{"compound": "niobium nitride", "space_group": "P-6m2", "system": "Sc incorporated on the Nb sublattice (Sc_{Nb}), element-rich limits at μi = μi(pure element) or where a vacancy formation energy reaches zero, other compounds neglected", "method": "RPBE on r²SCAN geometries", "remark": "not checked against measurements", "solution energy (Nb-rich, Sc from bulk Sc) [eV]": -0.10, "solution energy (N-rich, Sc from bulk Sc) [eV]": -2.01}
{"compound": "amorphous ternary oxide containing indium and zinc in a mole ratio of 1 to 3", "system": "O atom (bonded to 1 In and 3 Zn; 2.59 Å from the defect) at an O vacancy with one H 3.9 Å away (charge -1; as H on metal; the missing O was bonded to 1 In and 3 Zn; the metals nearest to the vacant site are Zn at 1.5 Å, Zn at 1.7 Å, Zn at 1.8 Å, Zn at 2.6 Å and Zn at 2.9 Å)", "method": "HSE06 on r²SCAN geometries", "remark": "such values missed their lab check; a learned potential made the glass; metals trap two of the electrons, and in HSE06 such forms are almost never as stable as charge +1", "quadrupole coupling C_Q of ¹⁷O [MHz]": -2.46}
{"compound": "α-cristobalite SiO2(101) surface with 4.9 single silanol groups per nm²", "system": "band of the antisymmetric Ta-O stretch of OH bonded to Ta (mixed with the bend of OH bonded to Ta; one mode per cell) at the reacting site before the step Ta-O-H* + HfCl4 → Ta-O-HfCl3* + HCl (earlier: TaCl5 binds at O-H and loses Cl as HCl, then H2O replaces the grafted group's Cl with OH, releasing HCl (four times)), 1.6 nm² supercell", "method": "r²SCAN+rVV10", "remark": "not checked against measurements", "infrared intensity (per cell, field normal to the surface) [km/mol]": 60}
{"compound": "Si(111), with one OH on each top Si atom", "system": "gain peak (mostly the O-H stretch of hydrogen-bonded OH bonded to Si) in the infrared difference spectrum (after less before, reacting groups only, field normal to the surface, 20 cm-1 line width) of the step O-H* + HfCl4 → O-HfCl3* + HCl, 1.2 nm² cell", "method": "r²SCAN+rVV10", "remark": "an idealized termination; the product may have lower forms", "harmonic wavenumber [cm-1]": 3552}
{"compound": "aqueous-phase hydrolysis of the Si-O linkage by H3O⁺ in the Si(OH)2F-OSi(OH)3 cluster representing SiO2", "system": "1 explicit waters beyond the reactants, c(etchant) = 1 mol/L, associative", "method": "ωB97M-V/C-PCM//B3LYP-D4", "remark": "this method missed its lab check; with so few waters the separated reactants lie too high, so the etchant seems too reactive", "Gibbs energy of the third intermediate relative to the separated reactants (adduct, 25 °C) [kJ/mol]": 86.5, "Gibbs energy of the product complex relative to the separated reactants (25 °C) [kJ/mol]": 48.3}
{"compound": "neutral hydrolysis of the Si-O bond in the silicon oxynitride cluster model Si(OH)3-OSi(NH2)3 in water", "system": "in neat water with 3 additional explicit waters, associative route", "method": "ωB97M-V/SMD//B3LYP-D4", "remark": "this method missed its lab check; the change with temperature is unreliable", "Gibbs energy barrier at 80 °C (largest rise from the reactants or any minimum reached first) [kJ/mol]": 88.4, "log10 of the Eyring rate per bond in s⁻¹ (80 °C, in pure water)": -0.2, "Gibbs energy barrier at 160 °C (largest rise from the reactants or any minimum reached first) [kJ/mol]": 105.0, "log10 of the Eyring rate per bond in s⁻¹ (160 °C, in pure water)": 0.3}
{"compound": "O vacancy near the SiO2/Si0.75Ge0.25(001) interface, with Si0.75Ge0.25 strained to Si", "system": "2.0 Å into the amorphous SiO2 from interface 1, total charge 0, reaction: Si-Si + NH3 → Si-NH2 + H-Si", "method": "r2SCAN", "remark": "one path at one site in one model; an end point may not be fully relaxed; may include a change elsewhere in the stack; more than one step, with one saddle converged; not checked against measurements", "energy of the transition state relative to the neutral site alone and NH3 in the gas [eV]": 0.86}
{"compound": "reaction Ni(CH2CHCH2)2* → Ni(CH2CHCH2)* + CH2CHCH2* on Ni/Si-terminated NiSi(111) precovered with 5.2 I per nm²", "system": "1.16 nm² surface supercell", "method": "optB88-vdW//rev-vdW-DF2", "remark": "the same calculation in rev-vdW-DF2 missed its lab check on clean surfaces' barriers; the layer rearranges into a higher form than its reference, and a lower one may exist; the saddle has no imaginary mode on a rigid slab; the surface itself rearranges", "activation barrier from the adsorbed reactant [eV]": 0.20}
{"compound": "bulk zinc blende (F-43m) GaN", "method": "r²SCAN+rVV10", "remark": "not checked against measurements", "volume per cation [Å³]": 22.80, "energy relative to the bulk wurtzite (P63mc) phase [meV per cation]": 13.6}
{"compound": "aqueous cleavage of the Si-O bond of Si(OH)3-OH by water (helped by NH4⁺)", "system": "plus 3 explicit H2O, etchant conc. 1 M, proceeding associatively", "method": "DLPNO-CCSD(T)/CBS//B3LYP-D4 plus ωB97M-V/SMD solvation", "remark": "this method missed its lab check; in ωB97M-V/SMD it lies below a neighboring minimum, so is no barrier from that side", "Gibbs energy of the first transition state relative to the separated reactants (Si-O forms and H transfer, 25 °C) [kJ/mol]": 96.7, "Gibbs energy of the second transition state relative to the separated reactants (Si-O breaks and H transfer, 25 °C) [kJ/mol]": 94.5}
{"compound": "Ir(111) (clean surface)", "system": "Co atom (in C11H10Co2O5; bonded to 4 C and Co, and to Ir of the surface) of the adsorbed product of the step CCTBA → CO* + C11H10Co2O5* (CCTBA dissociates at its Co-C bond), adsorbate coverage of 0.98 per nm²", "method": "PBEsol ΔSCF on r²SCAN+rVV10 geometries", "remark": "its lab check passed, but had no case like this; its calibration, in a metal, may not carry over; the product may have lower forms; less sure for a transition metal in a compound", "core-level Co 2p3/2 binding energy (from the Fermi level, calibrated to one measured line) [eV]": 778.68}
{"compound": "amorphous In-Ga-Zn-O (In:Ga:Zn = 3:2:1)", "system": "Zn atom (bonded to 5 O; 2.28 Å from the defect) at an O vacancy (charge +2; the missing O was bonded to 1 In, 1 Ga and 2 Zn; nearest metals Ga at 2.3 Å, Zn at 2.3 Å, Zn at 2.5 Å, In at 2.6 Å and Zn at 3.1 Å)", "method": "r2SCAN", "remark": "not checked against measurements; a learned potential made the glass; without the cell's charged background, about 0.2 eV higher per unit of positive charge; with the core hole its sign may differ", "initial-state Zn 1s binding-energy shift (relative to its element's mean in the defect-free film) [eV]": 0.28, "initial-state Zn 1s binding-energy shift (relative to the same atom without the defect) [eV]": 0.34}
{"compound": "S-modified Mo(110) (3.6 S nm⁻² added to the bare surface)", "system": "recoil ejection of Mo from the surface, outward normal kick, Mo site with 10 Mo-Mo and 1 Mo-S bonds to the surface, 1.68 Å down from the uppermost atom, 0.84 nm² surface cell at 0 K", "method": "r2SCAN", "mean length of its Mo-Mo bonds to the surface (before the kick) [Å]": 2.87, "length of its Mo-S bond to the surface (before the kick) [Å]": 2.77, "Bader charge of the kicked Mo (before the kick) [e]": 0.13, "mean Bader charge of the Mo bonded to it (before the kick) [e]": 0.11, "mean Bader charge of the S bonded to it (before the kick) [e]": -0.83}
{"compound": "polar orthorhombic (Pca21) HfO2 with Ba on 6.25% of the cation sites and W on 6.25% of the cation sites", "system": "fully relaxed, one Hf28Ba2W2O64 special quasirandom structure (SQS), single-domain, x_1 along the long axis and x_3 along P, with P referenced to fluorite", "method": "r²SCAN+rVV10", "remark": "not checked against measurements", "elastic constant C11 [GPa]": 296, "elastic constant C22 [GPa]": 361, "elastic constant C33 [GPa]": 345, "elastic constant C23 [GPa]": 129, "elastic constant C13 [GPa]": 91, "elastic constant C12 [GPa]": 123}
{"compound": "hexagonal La2O3", "space_group": "P-3m1", "system": "Ni on La's site, net spin 5 μB at charge +2 and 4 μB at charge +1", "method": "HSE06", "remark": "the same atoms are lower as another defect; the spin is unsure; the host also self-traps holes; such energies were too low in their lab check", "vertical photoionization energy (hole release from charge +2) [eV]": 1.90}
{"compound": "Ni(C2H4)Cl* on Al-terminated Ni2Al3(10-11)", "method": "rev-vdW-DF2", "remark": "this method missed its lab check; a bond is so stretched that an adsorbate may be little more than its pieces", "formation energy (against Ni(s), CH4(g), HCl(g) and H2(g)) [eV]": -1.11}